Task: estimate the LDA result for PdIn (P213) (remark: doubtful).
Answer: density of states within about 0.2 eV of the Fermi level 0.288 states/eV per atom

Task: estimate the HSE06 result for cubic SnZnRhIr (F4̄3m, cubic).
Answer: density of states within about 0.2 eV of the Fermi level 0.364 states/eV per atom and mean Fermi velocity 4.963 10⁵ m/s

Task: estimate the r2SCAN result for the (100) surface of tetragonal NiPt₂Mg (I4/mmm, tetragonal) (5.9 Å slab).
Answer: density of states within about 0.2 eV of the Fermi level 0.670 states/eV per atom, spin polarisation near the Fermi level -40.20 % and largest spin moment on one atom 1.068 μB

Task: estimate the PBEsol result for the (110) surface of tetragonal Co₂Zr₃Mg (P4/mmm, tetragonal) (8.6 Å slab).
Answer: density of states within about 0.2 eV of the Fermi level 1.065 states/eV per atom, largest spin moment on one atom 0.000 μB and spin polarisation near the Fermi level 0.08 %

Task: estimate the HSE06 result for the (101) surface of LaCr2P2 (I4/mmm) (7.1 Å film).
Answer: density of states within about 0.2 eV of the Fermi level 0.267 states/eV per atom, spin polarisation near the Fermi level -2.52 % and largest spin moment on one atom 3.374 μB

Task: estimate the TM result for the (001) surface of tetragonal AlZr₄ (I4/m, tetragonal) (8.5 Å slab).
Answer: density of states within about 0.2 eV of the Fermi level 1.262 states/eV per atom

Q: What does HSE03 give for the (11-20) surface of Mn2AuC (R-3m) (8.6 Å film)?
A: The density of states within about 0.2 eV of the Fermi level is 0.352 states/eV per atom, the spin polarisation near the Fermi level is -18.56 % and the largest spin moment on one atom is 3.427 μB.

Q: What does v2-sregTM give for tetragonal Mo₂TaB₂ (P4/mbm, tetragonal)?
A: The density of states within about 0.2 eV of the Fermi level is 0.469 states/eV per atom.

Q: What does HSE06 give for the (11-20) surface of ScHf2N3 (P-3m1) (9.5 Å film)?
A: The density of states within about 0.2 eV of the Fermi level is 0.381 states/eV per atom.

Q: What does r2SCAN give for the (11-20) surface of Ta2WMoC4 (P3m1) (7.4 Å film)?
A: The density of states within about 0.2 eV of the Fermi level is 0.499 states/eV per atom.

Q: What does SOGGA give for tetragonal GaRh₂V (I4/mmm, tetragonal)?
A: The density of states within about 0.2 eV of the Fermi level is 0.901 states/eV per atom, the mean Fermi velocity is 2.398 10⁵ m/s, the spin polarisation near the Fermi level is 44.40 % and the largest spin moment on one atom is 0.358 μB.

Task: estimate the r²SCAN+D3(BJ)-ATM result for tetragonal InSrN (P4/nmm, tetragonal).
Answer: density of states within about 0.2 eV of the Fermi level 0.163 states/eV per atom

Task: estimate the vdW-DF-cx result for an ultrathin sheet of tetragonal Ti₃Te₂ (I4/mmm, tetragonal) (1L).
Answer: density of states within about 0.2 eV of the Fermi level 0.863 states/eV per atom

Task: estimate the HISS result for a slab model of the (110) surface of AlTi₄Sb (~10 Å thick, indexed on the ordered crystal's axes, outermost Ti replaced by Ta).
Answer: density of states within about 0.2 eV of the Fermi level 0.729 states/eV per atom

Task: estimate the HSE12s result for orthorhombic Ti₂BN (Cmcm, orthorhombic).
Answer: density of states within about 0.2 eV of the Fermi level 0.263 states/eV per atom

Q: What does HSE06 give for tetragonal Ni₂PdPtFe₂ (P4/mmm, tetragonal)?
A: The density of states within about 0.2 eV of the Fermi level is 0.354 states/eV per atom, the spin polarisation near the Fermi level is -40.22 % and the largest spin moment on one atom is 3.499 μB.